Simulation summary

At the r2SCAN+SOC level, ScCoIr2B2 (Cccm) (+1% biaxial strain in the (010) plane) shows a D(E) averaged from about 0.4 eV below to about 0.4 eV above E$_{F}$ of 0.416 states/eV per atom, an energy relative to the unstrained structure of 3.300 meV per atom and an average in-plane stress (tensile positive) of 4.363 GPa.
At the r2SCAN+SOC level, monoclinic WTiSiGe$_{3}$ (No. 5) shows a D(E) averaged from about 0.4 eV below to about 0.4 eV above E$_{F}$ of 0.359 states/eV per atom.
According to HSE06 hybrid DFT, tetragonal Ca$_{5}$Ag (No. 123) has a D(E) averaged from about 0.4 eV below to about 0.4 eV above E$_{F}$ of 0.795 states/eV per atom.
According to r2SCAN+SOC, TaW2N3 (P31m) has a D(E) averaged from about 0.4 eV below to about 0.4 eV above E$_{F}$ of 0.491 states/eV per atom.